Simulation summary

ZnHfAs2 [R-3m]; DFT (PBEsol); D(E) averaged from about 0.2 eV below to about 0.2 eV above E_F 0.316 states/eV per atom; average v_F 5.923 10⁵ m/s
LaCoRh [Imma], on the lattice of LaIrRh; DFT (PBEsol); minimum optical phonon frequency ω_min at the Γ point (imaginary modes negative) 44.69 cm-1
AlLa [Pm-3m]; PET-OMAD-S (machine-learned potential); cell volume per atom 26.0 Å³ per atom
In2AgNaS4 [I-4, No. 82]; HSE06 hybrid DFT; ΔE_f -0.78 eV per atom
Cu8PtNi [P4/m, No. 83]; EAM (force field); polycrystalline shear modulus in the Voigt-Reuss-Hill approximation 60.47 GPa; aggregate Young's modulus Y (VRH) 158.6 GPa; frequency of the highest optical mode at Γ in the computed cell 287.5 cm-1; energy of mixing ΔE_mix (reference states: PtCu4 and NiCu4, both in space group I4/m) 7.807 meV/atom; polycrystalline Poisson's ratio ν (Hill average) 0.311; longitudinal sound velocity v_l (polycrystalline) 4.497 km s⁻¹
Ga5AuTe8 [P-42m, No. 111]; r2SCAN meta-GGA (remark: without LO-TO splitting); highest optical phonon frequency at Γ 233 cm-1
Zr2MnB4 [Immm]; r2SCAN meta-GGA; total magnetic moment per atom 0.37 μ_B/atom
AuCa2As [Fm-3m, No. 225]; MACE-MPA-0 (machine-learned potential) (remark: without LO-TO splitting); highest optical phonon frequency at Γ 167 cm-1